DFT results

LaCa₂BaTe₄ [P2/m] was studied in r2SCAN+rVV10, where its plasma frequency ωp equals 2.83 eV, its r.m.s. Fermi speed equals 5.87 ×10⁵ m/s, its product of resistivity and mean free path equals 36.3 ×10⁻¹⁶ Ω m², its minimum plasma frequency equals 2.68 eV, its maximum plasma energy ħω_p equals 2.97 eV and its figure of merit ρλ along the optimal transport axis equals 33.8 ×10⁻¹⁶ Ω m².